Computed values

monoclinic calcium scandium plutonium oxide (Ca2ScPuO6) [No. 14] | r²SCAN+U | net magnetic moment: 0.3 μB per atom
monoclinic sodium chromium uranium selenide (Na2Cr2USe6) [No. 12] | r²SCAN | net magnetic moment: 0.7 μB per atom
orthorhombic Sc-Ni-Al compound Sc12Ni5Al [No. 71] | r²SCAN | net magnetic moment: 0.0 μB per atom
BiCrHfO6 [P42nm] | r²SCAN+U | net magnetic moment: 0.0 μB per atom
tetragonal Ti-Mn-Au compound TiMnAu4 [No. 123] | r²SCAN | net magnetic moment: 0.6 μB per atom
monoclinic La-Co-Ni compound La2Co2Ni [No. 12] | r²SCAN | net magnetic moment: 0.0 μB per atom
MgCoRuO6 [P-31c] | r²SCAN+U | net magnetic moment: 0.1 μB per atom
monoclinic La-Co-Cu compound La4CoCu2 [No. 12] | r²SCAN | net magnetic moment: 0.0 μB per atom
rhombohedral rubidium plutonium tin telluride (Rb3Pu3SnTe8) [No. 166] | r²SCAN+rVV10 | net magnetic moment: 1.0 μB per atom
tetragonal Mn-W-Al compound Mn2WAl [No. 123] | r²SCAN | net magnetic moment: 0.0 μB per atom
tetragonal Ti-Fe-Pd compound Ti2FePd9 [No. 123] | r²SCAN | net magnetic moment: 0.0 μB per atom
hexagonal Nb-Mn-Al compound Nb2Mn3Al [No. 194] | r²SCAN | net magnetic moment: 0.0 μB per atom
tetragonal barium silicide (Ba5Si3) [No. 130] | r²SCAN | net magnetic moment: 0.0 μB per atom
monoclinic indium titanium tin chloride (InTiSnCl6) [No. 5] | r²SCAN+U+rVV10 | net magnetic moment: 0.1 μB per atom
orthorhombic Ni-Ir-Zn compound Ni2IrZn [No. 25] | r²SCAN | net magnetic moment: 0.1 μB per atom
hexagonal Hf-Co-Sn compound HfCoSn [No. 189] | r²SCAN | net magnetic moment: 0.0 μB per atom
Rh8In [I4/mmm] | r²SCAN | net magnetic moment: 0.4 μB per atom
monoclinic barium cobalt phosphide (BaCoP) [No. 14] | r²SCAN | net magnetic moment: 0.0 μB per atom
rhombohedral cesium mercury manganese chloride (Cs3Hg2MnCl9) [No. 166] | r²SCAN+U+rVV10 | net magnetic moment: 0.0 μB per atom
tetragonal lanthanum yttrium manganese germanide (LaYMn4Ge4) [No. 123] | r²SCAN | net magnetic moment: 0.0 μB per atom
triclinic rubidium barium plutonium oxide (Rb2BaPu3O12) [No. 2] | r²SCAN+U | net magnetic moment: 0.1 μB per atom
monoclinic actinium copper rhodium oxide (Ac3Cu2RhO9) [No. 12] | r²SCAN | net magnetic moment: 0.0 μB per atom
hexagonal Y-Cu-In compound Y8CuIn3 [No. 186] | r²SCAN | net magnetic moment: 0.0 μB per atom
Ag3InF7 [Cm] | r²SCAN | net magnetic moment: 0.1 μB per atom
CrPa8S17 [C2/m] | r²SCAN | net magnetic moment: 0.5 μB per atom
triclinic Ac6CrSi2S14 [No. 1] | r²SCAN+rVV10 | net magnetic moment: 0.0 μB per atom
Tl3YbS3 [P21/m] | r²SCAN+rVV10 | net magnetic moment: 0.0 μB per atom
Li2CeAlH8 [P-1] | r²SCAN | net magnetic moment: 0.1 μB per atom
tetragonal FeIn2Se4 (iron diindium tetraselenide) [No. 121] | r²SCAN+rVV10 | net magnetic moment: 0.0 μB per atom
tetragonal lutetium cobalt germanide (LuCo2Ge2) [No. 139] | r²SCAN | net magnetic moment: 0.0 μB per atom
monoclinic CrP2O6 [No. 15] | r²SCAN+U | net magnetic moment: 0.0 μB per atom
hexagonal scandium iron boride (ScFe3B2) [No. 191] | r²SCAN | net magnetic moment: 0.8 μB per atom